Compound & Symmetry & Case & Functional & Remark & Result \\
\hline
Ca$_{3}$Mg$_{4}$Y$_{2}$(0001) slab & #164 & 10.2 Å film & HISS & doubtful & DOS within ~0.2 eV of E$_{F}$ 0.849 states/eV per atom \\
Ni3Al & Pmmn & - & LDA & - & DOS within ~0.2 eV of E$_{F}$ 1.224 states/eV per atom \\
Au$_{2}$Ag$_{3}$In$_{2}$(001) slab & #12 & 13.1 Å film & r2SCAN & doubtful & DOS within ~0.2 eV of E$_{F}$ 0.368 states/eV per atom \\
Sc$_{2}$RhPd & #123 & - & r2SCAN & - & DOS within ~0.2 eV of E$_{F}$ 0.504 states/eV per atom; mean carrier speed at the Fermi energy 5.724 10⁵ m/s \\
Rh$_{2}$CoAl$_{3}$(101) slab & #123 & 11.1 Å film & LDA (VWN) & - & DOS within ~0.2 eV of E$_{F}$ 0.367 states/eV per atom; max. atomic spin moment m$_{s}$ 0.000 μ_B \\
BaNiSb(110) slab & #198 & 9.7 Å film & PBEsol & - & DOS within ~0.2 eV of E$_{F}$ 0.562 states/eV per atom \\
VW$_{2}$Si$_{6}$(001) slab & #21 & 6.4 Å film & r2SCAN & - & DOS within ~0.2 eV of E$_{F}$ 0.532 states/eV per atom \\
YCuAs$_{2}$ & #139 & - & r2SCAN & - & DOS within ~0.2 eV of E$_{F}$ 0.186 states/eV per atom \\
Y$_{2}$NiZn & - & (110)-oriented slab, about 10 Å thick, with Cu for the outermost Y & vdW-DF-cx & - & DOS within ~0.2 eV of E$_{F}$ 0.536 states/eV per atom \\
LaAu$_{2}$In$_{2}$(100) slab & #139 & 6.5 Å film & r2SCAN & - & DOS within ~0.2 eV of E$_{F}$ 0.610 states/eV per atom \\
YAgAl(11$\bar{2}$0) slab & #187 & 11.4 Å film & HSE06 & doubtful: the cells may differ in a second way, such as a distortion that only some of them made, so their differences needn't come from the stated change & DOS within ~0.2 eV of E$_{F}$ 0.510 states/eV per atom \\
Zr$_{2}$Nb$_{2}$C$_{3}$(001) slab & #12 & 5.3 Å film & PBEsol & - & DOS within ~0.2 eV of E$_{F}$ 0.787 states/eV per atom \\
Fe$_{2}$PdNi$_{6}$ & - & (001)-oriented slab, about 7 Å thick (on the ordered crystal's own axes), with Mn for the outermost Ni & HSE06 & doubtful: the cells may be in different spin or electronic states, so their differences needn't come from the stated change & DOS within ~0.2 eV of E$_{F}$ 0.267 states/eV per atom; spin polarization ratio near the Fermi energy -21.18 %; max. atomic spin moment m$_{s}$ 4.228 μ_B \\
AuCuIn$_{4}$(101) slab & #123 & 11.1 Å film & r2SCAN & - & DOS within ~0.2 eV of E$_{F}$ 0.438 states/eV per atom \\
FeCo$_{6}$Ga$_{5}$(010) slab & #65 & 6.0 Å film & r2SCAN & - & DOS within ~0.2 eV of E$_{F}$ 0.691 states/eV per atom; spin polarization ratio near the Fermi energy -50.70 %; max. atomic spin moment m$_{s}$ 2.829 μ_B \\
TmPtSb & F-43m & - & PBEsol+U+SOC & - & DOS within ~0.2 eV of E$_{F}$ 0.913 states/eV per atom; max. atomic spin moment m$_{s}$ 1.766 μ_B; maximum absolute m$_{orb}$ over all atomic sites 1.921 μ_B \\